Simulation summary

LAK predicts that Hf2GaSb3 in P-4m2 (r2SCAN structure) has a G/A (ballistic) across (001) of 0.171 ×10¹⁵ S/m², a G/A (ballistic) across (100) of 0.459 ×10¹⁵ S/m², a G/A (ballistic) across (110) of 0.407 ×10¹⁵ S/m², a G/A (ballistic) across (101) of 0.424 ×10¹⁵ S/m² and a G/A (ballistic) across (111) of 0.394 ×10¹⁵ S/m². LAK predicts that orthorhombic Fe$_3$Al$_2$Si$_4$ in Cmcm (r2SCAN structure, axes a < c < b) has a G/A (ballistic) across (111) of 0.484 ×10¹⁵ S/m². HSE gives Cu3Au-type TiIr$_3$ (remark: not checked against measurements) a G/A (ballistic) across (001) of 0.816 ×10¹⁵ S/m², a G/A (ballistic) across (110) of 0.778 ×10¹⁵ S/m², a G/A (ballistic) across (111) of 0.788 ×10¹⁵ S/m² and a ⟨G/A⟩ in the ballistic limit, averaged over all plane normals of 0.794 ×10¹⁵ S/m². TASK gives hexagonal ZrCuGa in P6$_3$/mmc (remark: not checked against measurements; the lattice has imaginary phonons at 295 K in one or more functionals) a G/A (ballistic) across (0001) of 0.703 ×10¹⁵ S/m², a G/A (ballistic) across (10$\bar{1}$0) of 0.622 ×10¹⁵ S/m², a G/A (ballistic) across (11$\bar{2}$0) of 0.641 ×10¹⁵ S/m², a G/A (ballistic) across (10$\bar{1}$1) of 0.692 ×10¹⁵ S/m² and a ⟨G/A⟩ in the ballistic limit, averaged over all plane normals of 0.694 ×10¹⁵ S/m². GGA-PBEsol predicts that orthorhombic ScPtP in Pnma (r2SCAN structure, axes b < a < c) has a G/A (ballistic) across (001) of 0.0496 ×10¹⁵ S/m², a G/A (ballistic) across (100) of 0.0457 ×10¹⁵ S/m², a G/A (ballistic) across (010) of 0.0565 ×10¹⁵ S/m², a G/A (ballistic) across (110) of 0.0544 ×10¹⁵ S/m², a G/A (ballistic) across (101) of 0.0464 ×10¹⁵ S/m² and a G/A (ballistic) across (011) of 0.0554 ×10¹⁵ S/m². TASK gives LiIr in P-6m2 (remark: not checked against measurements) a G/A (ballistic) across (0001) of 0.0641 ×10¹⁵ S/m², a G/A (ballistic) across (10$\bar{1}$0) of 1.15 ×10¹⁵ S/m², a G/A (ballistic) across (11$\bar{2}$0) of 1.21 ×10¹⁵ S/m², a G/A (ballistic) across (10$\bar{1}$1) of 1.02 ×10¹⁵ S/m² and a ⟨G/A⟩ in the ballistic limit, averaged over all plane normals of 0.935 ×10¹⁵ S/m². r²SCAN+SOC gives Hf$_2$SnC MAX phase in P6$_3$/mmc (r2SCAN structure) a G/A (ballistic) across (0001) of 0.344 ×10¹⁵ S/m², a G/A (ballistic) across (10$\bar{1}$0) of 0.574 ×10¹⁵ S/m², a G/A (ballistic) across (11$\bar{2}$0) of 0.579 ×10¹⁵ S/m² and a G/A (ballistic) across (10$\bar{1}$1) of 0.573 ×10¹⁵ S/m². GGA-PBEsol gives cubic NaLuPd$_6$O$_8$ in Pm$\bar{3}$ (r2SCAN structure) (remark: it has a gap, or nearly one, in some functional, so may be no metal) a G/A (ballistic) across (001) of 0.0949 ×10¹⁵ S/m², a G/A (ballistic) across (110) of 0.101 ×10¹⁵ S/m² and a G/A (ballistic) across (111) of 0.102 ×10¹⁵ S/m².